At the DFT (PBEsol) level, In diffusion in bulk Rh (remark: the same calculation in r2SCAN missed its lab check) shows a relative energy of substitutional In, referenced to the most stable In state there of 0.00 eV and a ΔE(In_Rh–V_Rh) vs. the lowest-energy In configuration there of 1.75 eV.